First-principles data

amorphous SiO2 with 4.1 OH per nm², (1-ethyl-1,4-cyclohexadiene)(ethylbenzene)ruthenium adsorbed on a full inhibitor layer of (dimethylamino)trimethylsilane (bound by SiMe3(NMe2) + H* → SiC3H9* + C2H7N; 2.8 per nm²), 1.45 nm² cell, gas at 10 Pa | transition-state theory on optB88-vdW//r²SCAN+rVV10 (remark: not checked against measurements; crowded by its periodic images; one patch of a glass that a learned potential made; the slab has a lower form; with estimated vibrations) | log10 θ_eq of the intact molecule at 250 °C, neglecting reactions -7.3